First-principles data

Crystal, Space group, Case, Functional, Result
MgSb2I2, "P-3m1, trigonal", "temperature: 600, bands: hse06, carriers: holes, doping: 19", "AMSET without the carriers' screening of phonons (r2SCAN's bands fitted to HSE06's, with spin-orbit coupling)", "AMSET-calculated hole mobility μh at 600 K 19 cm²/Vs; second-best-axis μp at 600 K computed with AMSET 20 cm²/Vs; relative contribution of polar optical phonons to hole scattering in the pure crystal at 600 K 78 %; intrinsic hole–polar-phonon scattering rate at 600 K 113.2 per ps; hole mobility at p = 10¹⁹ cm⁻³ and 600 K (AMSET) 14 cm²/Vs; hole conductivity σp from AMSET (10¹⁹ holes/cm³, 600 K) 22 S/cm"
CaGe2As2, "R-3m, rhombohedral", -, r2SCAN+rVV10, calculated energy gap 0.00 eV
Hf6MoZn5, "Cmmm, orthorhombic", -, "phonons alone in r2SCAN, at 300 K", electron mean free path λ at room temperature (r2SCAN) 3.7 nm
Ba2Pb2Ti3O10, "Fmm2, orthorhombic", -, r2SCAN meta-GGA, formation energy from the elements -2.87 eV atom⁻¹
lanthanum metaborate, "R3, rhombohedral", gap: G0W0, "MPB, on r2SCAN with the gap of G0W0 from r2SCAN", shortest anomalous-dispersion wavelength λ_min of a waveguide 442 nm
Mg4Pd3CuGeSb3, "R3m, rhombohedral", -, "r2SCAN+rVV10, for the best-conducting or the mean polarisation", energy of the first plasmon for the polarisation of highest conductivity or averaged over polarisations 2.14 eV
chalcopyrite copper aluminium diselenide, -, -, r2SCAN meta-GGA, hardening of the highest Raman-active phonon for 1% linear compression 12.8 cm-1
ordered Mg0.5Hg0.5As4, "P21, monoclinic", "temperature: 600, bands: hse06, carriers: electrons, doping: 19", strained cells' stresses (r2SCAN), longitudinal modulus M passed to AMSET 71 GPa
Re6RuOs, "P-3m1, trigonal", -, r2SCAN meta-GGA, absorption length at 30.4 nm (TDDFT) 33.7 nm; absorption length at 58.4 nm (TDDFT) 3.9 nm; TDDFT reflectance at 30.4 nm 0.38 %; TDDFT reflectance at 58.4 nm 48.0 %
Hf3B2O, P3m1, -, r2SCAN meta-GGA, formation energy from the elements -1.39 eV atom⁻¹
indium(III) nitride(20-21) surface, -, -, r2SCAN meta-GGA, γ_surf 1.73 J/m2
K2MgTe2, "Ibam, orthorhombic", -, r2SCAN+rVV10, cell volume per atom 36.9 Å³ per atom